Computed values

When the (11-20) surface of AlGaO3 (R3c) (7.3 Å film) is calculated with LDA, the specific surface energy is 2.03 J/m².
When the (11-20) face of Si$_5$CGe$_4$ (R3m) (film thickness 7.5 Å) is calculated with PET-OMAD-S (machine-learned potential), the specific surface energy is 0.98 J/m².
When the (0001) surface of ScInO3 (R-3) (19.1 Å film) is calculated with r2SCAN, the specific surface energy is 1.37 J/m².
We ran PBEsol on the (100) face of ordered Sn$_{0.5}$Si$_{0.5}$O$_2$ (C2) (film thickness 5.0 Å) (remark: doubtful: it includes the strain energy of another functional's geometry) and found that its specific surface energy is 1.27 J/m².
We ran BLYP on the (100) face of NiZnAl$_2$ (P2$_1$/m) (film thickness 6.2 Å) (remark: doubtful: it includes the strain energy of another functional's geometry) and found that its specific surface energy is 0.79 J/m².
When the (11-20) surface of CoAgAs4 (R-3m) (8.4 Å film) is calculated with PBE, the specific surface energy is 0.41 J/m².
We ran PET-OMat-S (machine-learned potential) on the (100) face of Ni$_3$Cu (I4/mmm) (film thickness 3.5 Å) and found that its specific surface energy is 2.13 J/m².
We ran PBE on the (11-20) face of LaH$_2$F (P6/mmm) (film thickness 4.1 Å) and found that its specific surface energy is 0.47 J/m².
When the (110) face of CsCl-type PdAl (film thickness 10.9 Å) is calculated with MEAM (force field), the specific surface energy is 1.47 J/m².
When the (110) surface of Pb5S4Te (C2/m) (8.2 Å film) is calculated with PBE, the specific surface energy is 0.29 J/m².
We ran EAM (force field) on the (010) face of W$_4$Ag (Fmmm) (film thickness 6.7 Å) and found that its specific surface energy is 2.14 J/m².
We ran PET-MAD-S 1.6 (machine-learned potential) on the (010) face of Ge$_2$BiSbTe$_5$ (Cm) (film thickness 12.1 Å) and found that its specific surface energy is 0.09 J/m².
We ran PET-OMAD-S (machine-learned potential) on the (100) face of In$_3$As$_2$Sb (I-4m2) (film thickness 8.9 Å) and found that its specific surface energy is 0.47 J/m².
When the (111) surface of W (Im-3m) (4.6 Å film) is calculated with RPBE (remark: doubtful: it includes the strain energy of another functional's geometry), the specific surface energy is 3.42 J/m². Experimentally, W (Im-3m) has a mean surface energy of 2.9 J/m².
When the (010) face of loellingite iron diarsenide (film thickness 17.6 Å) is calculated with rSCAN (remark: doubtful: it includes the strain energy of another functional's geometry), the specific surface energy is 1.40 J/m².
We ran r2SCAN on the (11-20) surface of WC-type NbN (P-6m2) (5.9 Å film) (remark: doubtful: it includes the strain energy of another functional's geometry) and found that its specific surface energy is 3.16 J/m².
When the (11-20) face of alpha-germanium(II) telluride (R3m) (film thickness 6.2 Å) is calculated with PW91 (remark: doubtful: it includes the strain energy of another functional's geometry), the specific surface energy is 0.33 J/m².
We ran LDA on the (11-20) face of GaBAsSb (R3m) (film thickness 7.6 Å) and found that its specific surface energy is 0.89 J/m².
We ran rev-vdW-DF2 on the (110) surface of MgO (Fm-3m) (7.4 Å film) and found that its specific surface energy is 2.60 J/m². In the lab, MgO (Fm-3m) shows a mean surface energy of 1.2 J/m² (298 K).
We ran PBE on the (100) face of MnVO$_4$ (Pmn2$_1$) (film thickness 8.6 Å) and found that its specific surface energy is 0.56 J/m².
We ran PET-OMAD-S (machine-learned potential) on the (001) surface of Ag (Fm-3m) (10.3 Å film) and found that its specific surface energy is 1.16 J/m². Experimentally, Ag (Fm-3m) has a mean surface energy of 1.1 J/m² (solid-vapour, at the melting point).
We ran PBE on the (10-10) face of D019 Mg$_{0.75}$Cd$_{0.25}$ (film thickness 10.9 Å) and found that its specific surface energy is 0.61 J/m².
We ran revPBE on the (001) face of rutile vanadium(IV) oxide (film thickness 7.0 Å) (remark: doubtful: it includes the strain energy of another functional's geometry) and found that its specific surface energy is 1.19 J/m².
When the (11-20) face of ordered Ga$_{0.5}$Al$_{0.5}$Sb (P3m1) (film thickness 8.8 Å) is calculated with PBE, the specific surface energy is 0.43 J/m².